DFT results

tetragonal Au$_{2}$PtMg$_{3}$ (P4/mmm) was studied in GGA-PBEsol, where its DOS within ~0.2 eV of E$_{F}$ equals 0.318 states/eV per atom.

the monoclinic Ni$_{5}$Co (001) surface (P2/m) (12.0 Å thick film) was studied in r²SCAN, where its magnetization M equals 0.92 μB/atom.

Within PET-OMat-S (machine-learned potential), trigonal Co$_{9}$WTa$_{2}$ (P$\bar{3}$m1) (remark: without LO-TO splitting) is found to have a highest Γ-point phonon frequency of 274 1/cm.

Within r²SCAN, the tetragonal tin arsenide (100) surface (I4mm) (7.9 Å thick film) is found to have a specific surface energy of 0.56 J/m^2.

Within rev-vdW-DF2, the cubic Na$_{2}$KSb (110) surface (Fm$\bar{3}$m) (13.6 Å thick film) (remark: doubtful: it includes the strain energy of another functional's geometry) is found to have a specific surface energy of 0.44 J/m^2.

Within r²SCAN, a film with its surfaces parallel to the (001) planes of CaH<sub>4</sub>Pt (around 10 Å in thickness, indices relative to the ordered structure's axes, outermost H exchanged for F) is found to have an E$_{vac}$ − E$_{CBM}$ of 3.01 eV.

Within vdW-DF3-opt1, Sn at the Al position (Sn$_{\mathrm{Al}}$) in tetragonal Al$_{2}$Ag$_{6}$La (P4/mmm) (1 in every 8 substituted) is found to have a DOS within ~0.4 eV of E$_{F}$ of 0.424 states/eV per atom.

Within TM, a neutral Al-on-Hf antisite (Al$_{\mathrm{Hf}}$) in hexagonal AlCu$_{2}$Hf (P6$_{3}$/mmc) (32 atoms per supercell, pure elements as reference) (remark: doubtful: it includes the strain energy of another functional's geometry) is found to have an E$_{form}$ of 1.43 eV.